DFT results

At the evGW@r²SCAN level, ordered In$_{0.25}$Al$_{0.75}$P$_{0.25}$As$_{0.75}$ in Pmm2 (at 2 GPa) shows a calculated E$_{g}$^dir of 2.187 eV.